Computed values

Task: estimate the PET-OMat-S (machine-learned potential) result for orthorhombic TaNb$_2$Mo$_3$ (No. 65).
Answer: lowest q = 0 optical phonon frequency ν$_{opt}$ (minus sign if imaginary) 55.36 cm^-1

Task: estimate the PBEsol result for tetragonal FeAlO$_4$ (No. 109) (remark: not the ground state).
Answer: lowest q = 0 optical phonon frequency ν$_{opt}$ (minus sign if imaginary) 133.1 cm^-1